Calculated properties

Q: What does optB86b-vdW give for a 6-layer WSe₂ film with AbA CaC AbA CaC AbA BcB layer stacking (site order: bottom to top, uppercase = anion) (remark: not checked against measurements; sensitive to the choice of valence shells)?
A: The interlayer distance between the facing atomic planes of layers 1 and 2 from the bottom is 3.196 Å, the interlayer distance between the facing atomic planes of layers 2 and 3 from the bottom is 3.195 Å, the interlayer distance between the facing atomic planes of layers 3 and 4 from the bottom is 3.195 Å, the interlayer distance between the facing atomic planes of layers 4 and 5 from the bottom is 3.195 Å and the interlayer distance between the facing atomic planes of layers 5 and 6 from the bottom is 3.195 Å.